DFT results

[r2SCAN+rVV10] OH-terminated amorphous Al₂O₃ (7.2 OH nm⁻²), reaction EtOH → OEt* + H* (by O-H scission; EtOH = ethanol), 1.11 nm² periodic slab model (remark: this method missed its lab check on barriers; one patch of a glass that a learned potential made; the slab has a lower form): activation barrier relative to the adsorbed state = 0.57 eV, ΔE_TS (vs. separated reactants) = -0.61 eV
[RPBE//rev-vdW-DF2] the reaction AlCl2I* → AlCl2* + I* on Al/Ir-terminated IrAl(110): energy barrier for the surface reaction from the adsorbed initial state = 0.01 eV, E_TS relative to the gas-phase reactant = -1.56 eV
[LAK on r2SCAN geometries] amorphous InGaZnO4, In atom (neighbours O at 2.06, 2.19, 2.20 and 2.20 Å; nearest metal Zn at 3.00 Å; 2.22 Å from the defect) with the most spin in its sphere at an O vacancy (charge +1; the missing O was bonded to 1 In and 3 Zn; nearest metals Zn at 1.9 Å, Zn at 2.0 Å, In at 2.2 Å, Zn at 2.4 Å and Ga at 3.4 Å) (remark: not checked against measurements; a learned potential made the glass; it may ionize in a larger cell; the isotropic part lacks core polarization; this form is never the stable one in HSE06): Fermi contact term for ¹¹⁵In = 4790 MHz, ¹¹⁵In A-tensor principal value (smallest by absolute value) = 4732 MHz, middle eigenvalue of the In-115 hyperfine matrix (ordered by magnitude) = 4737 MHz, strongest principal hyperfine coupling to the indium-115 nucleus = 4903 MHz
[HSE06] O vacancy holding two H in amorphous In-Zn oxide (In:Zn = 5:1), averaged over sites, E_F = CBM, ½O₂ and ½H₂ references (remark: a learned potential made the glass; not checked against measurements): E_f (q = +2) = 1.16 eV, E_f (q = 0) = 3.59 eV